First-principles data

| crystal | space group | functional | net magnetic moment [μB/atom] |
|---|---|---|---|
| LuF3 | Pnma | r²SCAN+rVV10 | 0.00 |
| RbCdAs | P-6m2 | HSEsol | 0.00 |
| NaCdSbS$_4$ | I$\bar{4}$, #82 | r²SCAN | 0.00 |
| HfIr3B2 | P6/mmm | GGA-PBE | 0.00 |